Calculated properties

Task: estimate the r2SCAN+rVV10 result for beta-PtI$_2$.
Answer: cell volume per atom 32.4 Å3/atom

Task: estimate the r²SCAN result for the (110) face of Ga2 Ge2 O7 [C2/m, no. 12] (2 O termination above Ga, from the bulk band edges).
Answer: electron affinity χ 5.31 eV

Q: What does r2SCAN+rVV10 give for Mn2 Te2 Y5 [Cmcm, no. 63]?
A: The formation enthalpy is -0.73 eV atom⁻¹.

Q: What does r2SCAN with HSE06 band edges give for Li at the Zn position (LiZn) in 15R-ZnS [R3m, no. 160] (site at 0 0 0, multiplicity 3, Wyckoff letter a) (remark: further charges may be stable)?
A: The (0/1-) acceptor level above the valence band is 0.42 eV and the (0/1-) acceptor level below the conduction band is 3.00 eV.
In the lab, ZnS (phase not stated) shows a defect level above the valence band of 150 meV (for Li, acceptor).

Q: What does r2SCAN+U give for the (001) face of Na$_2$Ni(SO$_4$)$_2$·4H$_2$O [P2$_1$/c, no. 14] (O termination above H, from the bulk band edges)?
A: The electron affinity χ is 2.47 eV.

Task: estimate the r²SCAN result for the (101) face of Ba1 N6 [P2$_1$/m, no. 11] (2 N termination above N, from the bulk band edges).
Answer: electron affinity χ 2.63 eV

Task: estimate the r2SCAN+rVV10 result for a neutral Yb vacancy in YbBi2 [Cmcm] (Yb-rich).
Answer: formation enthalpy 2.45 eV

Task: estimate the r²SCAN result for the (131) face of B3 V2 [Cmcm, no. 63] (B termination above B and VB).
Answer: surface energy per unit area 2.82 J/m^2